First-principles data

| Compound | Space group | Method | Result |
|---|---|---|---|
| Ti2SnN | R3m | DFT (r2SCAN) | Bader partial charge averaged over Ti sites 1.39 e; Bader partial charge averaged over Sn sites -0.87 e; Bader partial charge averaged over N sites -1.92 e |
| La4ScTe7 | Cm | r2SCAN+rVV10 | La 5d partial density of states at the Fermi level per eV per La atom 0.31; La 4f partial density of states at the Fermi level per eV per La atom 0.053; Sc 3d partial density of states at the Fermi level per eV per Sc atom 0.52; Te 5s partial density of states at the Fermi level per eV per Te atom 0.001; Te 5p partial density of states at the Fermi level per eV per Te atom 0.023 |
| BaSr3Ni | I4mm | r2SCAN+rVV10 | Bader partial charge averaged over Ba sites 0.65 e; Bader partial charge averaged over Sr sites 0.58 e; Bader partial charge averaged over Ni sites -2.39 e |
| Rb4KF6 | R-3c | DFT (r2SCAN) | Bader partial charge averaged over Rb sites 0.90 e; Bader partial charge averaged over K sites 0.86 e; Bader partial charge averaged over F sites -0.74 e |
| C4H9Cl3Sn | P21/m | r2SCAN+rVV10 | 5s-projected electron count per Sn site in the occupied bands 1.2; centre of gravity of the occupied Sn 5s states with respect to the top of the valence band -6.42 eV; 5p-projected electron count per Sn site in the occupied bands 1.6; 2p-projected electron count per C site in the occupied bands 3.3; 1s-projected electron count per H site in the occupied bands 0.8; centre of gravity of the occupied H 1s states with respect to the top of the valence band -4.68 eV |
| La3CrC3 | Cmcm | DFT (r2SCAN) | interband contribution to ε2 at 3 eV 12; interband contribution to ε2 at 5 eV 7.3 |
| SrNbIr2Al | I-4m2 | DFT (r2SCAN) | unscreened Drude plasma energy 3.17 eV; smallest principal Drude plasma energy ħω_p 3.08 eV; lowest bulk plasmon energy 14.73 eV; absorptance averaged over the solar spectrum in the opaque limit 49 %; fraction of daylight transmitted by a 10-nm-thick film 24 %; energy width ΔE of the hyperbolic window 0.00 eV |
| Nb4Rh5In | P4/mmm | DFT (r2SCAN) | K0 220 GPa |
| ScWB4 | P6/mmm | DFT (r2SCAN) | Sc 3d partial density of states at the Fermi level per eV per Sc atom 0.28; W 5d partial density of states at the Fermi level per eV per W atom 0.78; B 2p partial density of states at the Fermi level per eV per B atom 0.12 |
| Sc2Ni4Pd2B | P4/mmm | DFT (r2SCAN) | reflectivity at 450 nm 49 %; reflectivity at 550 nm 61 %; reflectivity at 633 nm 59 %; reflectivity at 650 nm 59 % |
| NaMgSbS3 | P21/m | r2SCAN+rVV10 | electron effective mass m* 0.44 m₀ |
| K2LiGeBr5 | Cmc21 | r2SCAN+rVV10 shifted to the HSE06 gap | long-wavelength refractive index 1.94; electronic dielectric constant 3.77; index of refraction at 589 nm 2.02; Δn (long-wavelength limit) 0.055; Δn at 589 nm 0.065; Abbe no. 17 |
| SrLaPd5Ge2 | P4/mmm | DFT (r2SCAN) | reflectivity at 450 nm 41 %; reflectivity at 550 nm 49 %; reflectivity at 633 nm 55 %; reflectivity at 650 nm 56 % |
| ScHfPtCu | F-43m | DFT (r2SCAN) | DOS at EF with SOC 0.62 per eV per atom; cohesive energy Ec including the spin-orbit interaction 5.48 eV atom⁻¹ |
| rutile VO2 | P42/mnm | r2SCAN+U shifted to the HSE06 gap | theoretical energy difference ΔE (absorption onset minus band gap) 0.23 eV; photon energy hν at the 10 per micron onset of direct absorption 2.25 eV; direct absorption coefficient at 589 nm 1.2 per μm; ideal solar conversion efficiency of a 0.5 micron thick PV cell without phonon-assisted absorption 17.8 % |
| GeSiS3 | P21/c | r2SCAN+rVV10 | b-axis hole effective mass 1.1 m₀; hole effective mass at 12° from the c axis 1.7 m₀; mh at 12° to the (100) plane normal 7.3 m₀ |
| ZrAgAl | Cmcm | DFT (r2SCAN) | formation enthalpy -0.31 eV atom⁻¹ |
| Sr2Pt4In3Ga | P-4m2 | DFT (r2SCAN) | density of states at the Fermi energy 0.44 per eV per atom |
| Na3YSc2Te6 | C2/m | r2SCAN+rVV10 | Bader partial charge averaged over Na sites 0.85 e; Bader partial charge averaged over Y sites 1.87 e; Bader partial charge averaged over Sc sites 1.72 e; Bader partial charge averaged over Te sites -1.31 e |
| Ni2Pt | Cmcm | DFT (r2SCAN) | formation enthalpy -0.04 eV atom⁻¹ |
| NaLiGa2Si4O12 | C2 | DFT (r2SCAN) | Si–O nearest-neighbor distance 1.60 Å; Ga–O nearest-neighbor distance 1.90 Å; Li–O nearest-neighbor distance 2.04 Å; Na–O nearest-neighbor distance 2.33 Å |
| C14H13ClO4 | P-1 | r2SCAN+rVV10 | atomic volume 9.6 Å³/atom |
| C12H28Cs2MgN12O22 | P-1 | r2SCAN+rVV10 | elastic stiffness constant C45 0.4 GPa; elastic stiffness constant C46 -5.2 GPa; elastic stiffness constant C56 -1.0 GPa |
| HfTa2Ir9 | P4/mmm | DFT (r2SCAN) | average volume of hafnium atoms by Bader partitioning 10.8 Å3; average volume of tantalum atoms by Bader partitioning 11.1 Å3; average volume of iridium atoms by Bader partitioning 16.3 Å3 |